CrMoP2 (space group P-6m2, no. 187), P-6m2 atomic arrangement with 6% mixed pairs; PET-OMat-S (machine-learned potential); relative energy vs. the P-6m2 ordering with 12% heteroatomic pairs: 2.988 meV atom⁻¹
Sc2YS (space group R-3m, no. 166); DFT-r2SCAN; E_form: -1.03 eV per atom